compound  symmetry  lab value  functional  remark  result
Ba3In8Al6Si6O35F2  C2  -  r2SCAN  -  volume 14 Å³/atom
Li₂Sc₂W₃TeO₁₆  P2, monoclinic  -  r2SCAN  -  formation energy -2.5 eV/atom
Zr₅Bi₃S  P6₃/mcm, hexagonal  -  r2SCAN+rVV10  -  formation energy -0.8 eV/atom
Sc2InTe4  Cmcm  -  r2SCAN+rVV10  -  formation energy -1.1 eV/atom
RbYO₂  P6₃/mmc, hexagonal  -  r2SCAN  -  volume 17 Å³/atom
In2O3  Pnma  In2O3 (C-M2O3 type, Ia-3): formation enthalpy -926 kJ/mol (298 K)  r2SCAN  -  formation energy -1.8 eV/atom
(1 1 0) Ca₃SiO surface  Pm3̄m, cubic  -  r2SCAN  -  ionization energy 1.8 eV
Heusler ScCu2Ga  Fm-3m  -  r2SCAN  -  density 6.97 g/cm³; energy above competing phases 21 meV/atom; cohesive energy 4.06 eV/atom; states at Fermi level 0.32 per eV per atom
Nb2MoB2  P4/mbm  -  r2SCAN  -  bulk modulus 274 GPa
Pb₂O₃ (lead sesquioxide)  R3̄, rhombohedral  -  HSE06  -  calculated band gap 2.6 eV
Li₃CuO₂  I4̄2d, tetragonal  -  HSE06  -  calculated least direct gap 2.53 eV
ThHf₂Se₆  P3̄1m, trigonal  -  r2SCAN+D4  -  bulk modulus 28 GPa
Mg₁₁As₄Se₅  I4̄m2, tetragonal  -  r2SCAN  -  net magnetic moment 0.0 μB/atom
Nb4InBi  I4mm  -  r2SCAN+rVV10  -  net magnetic moment 0.0 μB/atom
(0 1 0) Nb₂Fe₂GeSi surface  Pmc2₁, orthorhombic  -  r2SCAN  -  work function 4.2 eV
RbK₂TmV₂O₈  P3̄m1, trigonal  -  HSE06  4f levels left out  calculated band gap 5.0 eV